## rutile TiO2 (space group P42/mnm), Cr on Ti's site, charge -1, spin 3/2, about D2h symmetry, nucleus: Ti with 6 O at 1.89 to 2.00 Å, 2.91 Å from the atom with the most spin, mean of 2 alike
PBEsol on HSE06 geometries results
remark: hardly checked against measurements for such a metal
isotropic HFCC of titanium-47: -1.28 MHz
⁴⁷Ti anisotropic hyperfine coupling b (A∥ = a + 2b): -0.07 MHz